Mg<sub>2</sub>Pt [P6<sub>2</sub>22] was studied in SCAN, where its density of states within about 0.4 eV of the Fermi level equals 0.329 states/eV per atom.